Computed values

MnMoN₂ [P6̄m2], (112̄0) in-plane biaxial strain of +1%; HSEsol; calculated E_g: 0.00 eV
FeNiPdPt [R3m], (101̄0) in-plane biaxial strain of +2%; vdW-DF-cx; calculated E_g: 0.00 eV
AsBa₂Br₂Cs [P6̄m2], (0001) in-plane biaxial strain of +1.5%; HSE; calculated E_g: 1.53 eV
As₇Sb [Pm], (100) in-plane biaxial strain of +1%; LDA; calculated E_g: 0.00 eV
Al₂BIn₃N₆ [Cm]; GGA-PBEsol; calculated E_g: 0.82 eV
MoVZn₆ [P4/mmm], (100) in-plane biaxial strain of +1.6%; GGA-PBE; calculated E_g: 0.00 eV
Pd2Ni2SiGe3 [Pm], -3% biaxial strain in the (001) plane, other dimensions held; r2SCAN+rVV10; calculated E_g: 0.00 eV
FeGeSc [P6̄2m], fixed ScRuGe cell; vdW-DF-C09; calculated E_g: 0.00 eV
AlIn₄N₆Sc [P3m1], under 5 GPa pressure; GGA-PBEsol; calculated E_g: 0.78 eV
ordered Hf₀.₂₅Zr₀.₇₅O₂ [Pmm2], uniaxial strain ε = +1.2% along [001]; HSE06@PBE; calculated E_g: 6.22 eV
ordered Ni₂Ge₀.₅Si₀.₅ [P6̄]; GGA-PBEsol; calculated E_g: 0.00 eV
ordered Sn₀.₇₅Si₀.₂₅ [P4̄m2], under biaxial strain of -4.5% in the (100) plane, other dimensions fixed; LDA; calculated E_g: 0.00 eV
ordered GaP₀.₄As₀.₂Sb₀.₄ [Cm], uniaxial strain ε = -4.5% along [001]; HSE06@PBE; calculated E_g: 0.74 eV
FeO₃Y [P6₃/mmc], (0001) in-plane biaxial strain of +4.5%; GGA-PBEsol (remark: not the ground state); calculated E_g: 0.00 eV [measured: FeO3Y (Pnma): band gap 2.6 eV (n-type)]
Ta3W5 [Pmmm]; LDA; calculated E_g: 0.00 eV
antifluorite Li2S [Fm-3m]; HSE06@PBE; calculated E_g: 4.32 eV